{"compound": "Zn8Pt2Pd", "space_group": "No. 71", "method": "PBEsol+DMFT at 600 K with a fixed double counting", "magnetic-ion share of the DMFT DOS at the gap edge where that share is smaller (0 if gapless or if a wide band sets the gap) [%]": 0.00}